Computed values

In the lab, TiC (NaCl structure, Fm-3m) shows a bulk modulus of 242.2 GPa (from elastic constants). DFT (PBEsol) predicts that B3 titanium carbide has a bulk modulus B0 of 174 GPa.
When ZnAl2O4 (Fd-3m) is measured, the formation enthalpy is -2067 kJ/mol (cubic). AM05 predicts that zinc aluminate spinel in Fd-3m (remark: doubtful: it includes the strain energy of another functional's geometry) has a heat of formation of -2.64 eV/atom.